DFT results

formula & space group & system & method & remark & result \\
\hline
lithium niobate-type ZnGeO$_{3}$ & - & [11$\bar{2}$0] axis strained by +2%, remaining dimensions unchanged & r2SCAN & - & frequency of the lowest Γ-point optical mode (negative values denote imaginary frequencies) 122.1 cm^-1; ⟨ε$_{∞}$⟩ 4.387; n$_{∞}$ (orientational average) 2.095 \\
VCrIr3Fe3 & P-6m2 & - & PBEsol+SOC & doubtful & N(E) within ~0.2 eV of E$_{F}$ 0.953 states/eV per atom; largest local magnetic moment (spin contribution) 2.075 μ_B; max. abs. orbital moment on a single atom 0.111 μ_B \\
LiLuC$_{2}$O$_{6}$ & R$\bar{3}$ & - & r2SCAN & - & frequency of the lowest Γ-point optical mode (negative values denote imaginary frequencies) 102.0 cm^-1; ⟨ε$_{∞}$⟩ 2.883; n$_{∞}$ (orientational average) 1.698; extraordinary minus ordinary refractive index -0.215 \\
CaAsO$_{2}$Cl & P2$_{1}$/m & - & LDA & - & harmonic mean of the directional hole effective masses 1.216 m_e \\
Y$_{6}$Pd$_{2}$Li$_{3}$Ag & I4mm & - & MACE-MPA-0 (machine-learned potential) & - & Hill-averaged shear modulus G$_{H}$ 23.34 GPa; E$_{VRH}$ 59.78 GPa; frequency of the highest optical mode at Γ in the computed cell 296.4 cm^-1; mixing enthalpy with respect to P4/mmm Y$_{3}$PdAg$_{2}$ and P4/mmm Y$_{3}$PdLi$_{2}$ -6.549 meV atom⁻¹; Poisson's ratio (Hill) 0.281; longitudinal sound speed in the polycrystalline material 3.887 km s⁻¹ \\
LaH$_{2}$I & R$\bar{3}$m & - & HSE06+D3(BJ) & - & K$_{0}$ 39 GPa \\
SnSi & F-43m & - & GFN1-xTB (tight binding) & - & ΔH$_{mix}$ from the Fd$\bar{3}$m end members Si and Sn 230.1 meV atom⁻¹ \\
Rb₂AgIrCl₆ (rubidium silver iridium chloride) & #164 & - & r2SCAN & - & effective mass of electrons 1.27 m_e \\
Sn$_{8}$PbGe & P4/m & - & MACE-MPA-0 (machine-learned potential) & doubtful: it relaxed to a cell whose proportions differ from the given one's by over 8% & K$_{0}$ 51 GPa \\
WRu$_{2}$Ni & I4/mmm & lattice parameters set to WCo$_{2}$Ni values & SCAN & - & N(E) within ~0.2 eV of E$_{F}$ 0.814 states/eV per atom; average electron speed at the Fermi level 4.924 10⁵ m/s; largest local magnetic moment (spin contribution) 0.000 μ_B \\
Ga$_{2}$AlN$_{2}$As & P3m1 & P = 6 GPa & r2SCAN & without LO-TO splitting & highest-frequency Γ mode without LO–TO splitting 735 cm^-1 \\
NbCuZn & Cmcm & - & LDA & - & average volume per atom 13.9 Å3/atom \\
Nb$_{3}$In & P4/mmm & - & PBEsol & - & N(E) within ~0.2 eV of E$_{F}$ 0.631 states/eV per atom; intraband plasma frequency ω$_{p}$ (isotropic average) 4.007 eV; ab-plane unscreened plasma frequency 4.312 eV; product of resistivity and electron mean free path, averaged over directions 14.64 10⁻¹⁶ Ω m²; ρ$_{0λ}$ within the basal plane 13.07 10⁻¹⁶ Ω m²; out-of-plane (c-axis) ρλ product 19.29 10⁻¹⁶ Ω m² \\
Y2CSe & P63/mmc & - & PBEsol & - & average volume per atom 19.7 Å3/atom \\
In$_{2}$AlGaSe$_{6}$ & P1 & P = 2 GPa & PBEsol & - & frequency of the lowest Γ-point optical mode (negative values denote imaginary frequencies) 45.13 cm^-1 \\
Mg$_{2}$TeO$_{5}$ & Cmcm & - & r2SCAN & - & harmonic mean of the directional hole effective masses 2.340 m_e \\